First-principles data

Li4CrSbO6 (C2) was studied in r2SCAN+U, where its ΔH_f equals -2.21 eV/atom.
Within DFT-r2SCAN, BaAgGe (Imm2) is found to have a ΔH_f of -0.48 eV/atom.
Hg2SiO4 (Pnma) was studied in DFT-HSE06, where its ΔH_f equals -1.35 eV/atom.
triclinic Cu2InAlSe2S2 (P1) was studied in HSEsol, where its ΔH_f equals -0.76 eV/atom.
Within r2SCAN+rVV10, rhombohedral HoRh3Ge7 (R-3c) is found to have a ΔH_f of -0.54 eV/atom.
cubic Fe21Al2B6 (Fm-3m) was studied in DFT-r2SCAN, where its ΔH_f equals -0.16 eV/atom.
tetragonal BaAg2Au4 (I4/mmm) was studied in DFT-r2SCAN, where its ΔH_f equals -0.37 eV/atom.
Within DFT-r2SCAN, Zr2ZnAs (P21/m) is found to have a ΔH_f of -0.86 eV/atom.
chalcopyrite MgSiAs2 (I-42d) was studied in HSEsol, where its ΔH_f equals -0.40 eV/atom.
hexagonal Ni4InSb (P-6m2) was studied in DFT-r2SCAN, where its ΔH_f equals -0.06 eV/atom.
Within r2SCAN+U, monoclinic Bi2CoMnO6 (C2/c) is found to have a ΔH_f of -1.51 eV/atom.
CuPt-type InGaP2 was studied in HSEsol, where its ΔH_f equals -0.38 eV/atom.
rhombohedral Dy4P3 (R-3m) was studied in DFT-r2SCAN, where its ΔH_f equals -1.59 eV/atom.
Within DFT-HSE06, monoclinic Na4P2S6 (C2/m) is found to have a ΔH_f of -0.94 eV/atom.
monoclinic Cu5VO6(AsO4) (P2_1/c) was studied in r2SCAN+U, where its ΔH_f equals -1.26 eV/atom.
Within DFT-r2SCAN, trigonal BaSb2O6 (P-31m) is found to have a ΔH_f of -2.08 eV/atom.
monoclinic HfGe2O6 (C2/c) was studied in DFT-HSE06, where its ΔH_f equals -2.33 eV/atom.
Within DFT-r2SCAN, monoclinic Li2Zn3F8 (C2/m) is found to have a ΔH_f of -2.73 eV/atom.
orthorhombic CaV3O5 (Cmcm) was studied in DFT-r2SCAN, where its ΔH_f equals -2.73 eV/atom.
Within r2SCAN+rVV10, tetragonal Y5InSe4 (I4/m) is found to have a ΔH_f of -1.77 eV/atom.
RhSbAs (P21) (no spin) was studied in DFT-r2SCAN, where its ΔH_f equals -0.52 eV/atom.
Within r2SCAN+rVV10, rock-salt ScN is found to have a ΔH_f of -2.26 eV/atom. Measurements on it find a formation enthalpy of -68 kcal/mol (298 K).
Within DFT-HSE06, monoclinic Cu2GaAlTe2S2 (C2) is found to have a ΔH_f of -0.60 eV/atom.
wolframite InNbO4 was studied in DFT-r2SCAN, where its ΔH_f equals -2.52 eV/atom.